Calculated properties

Formula & Case & Functional & Remark & Activation barrier from the adsorbed reactant [eV] & Reverse activation barrier from the separately adsorbed products [eV] & Energy of the transition state less that on the clean surface, both relative to the gas [eV] \\
\hline
the reaction HCOOH* → HCO* + OH* on Ir(111) precovered with 2.9 CH2CHCH2 per nm² & 1.03 nm² cell & r2SCAN+rVV10//rev-vdW-DF2 & the same calculation in rev-vdW-DF2 missed its lab check on clean surfaces' barriers & 0.22 & 0.40 & 0.00 \\